Computed values

- thermal ALD of Pt on Pt(111) from Pt(MeCp)(CH3)3, then O2, then CH3OH, doses: 10 Pa for 2 s then 100 Pa for 10 s then 100 Pa for 10 s, with 5 s purges: a mean-field microkinetic model on RPBE//rev-vdW-DF2 (worse than guessing on published processes) (remark: this model missed its lab check; depends on steps whose barriers are unknown; the model has no sink for the precursor's carbon, so any that stays limits growth; no growth of Pt; that may be false, as this functional puts deposition too far uphill) net areal density of Pt atoms added per cycle at 100 °C 0.00 atoms/nm², net areal density of Pt atoms added per cycle at 200 °C 0.00 atoms/nm²